{"compound": "B2 ruthenium monoaluminide", "method": "DFT-LDA", "remark": "without LO-TO splitting", "maximum zone-center phonon frequency (no LO-TO splitting) [cm⁻¹]": 327}
{"compound": "BaScSiF", "space_group": "P4/nmm, No. 129", "method": "DFT (PBEsol)", "remark": "without LO-TO splitting", "maximum zone-center phonon frequency (no LO-TO splitting) [cm⁻¹]": 311}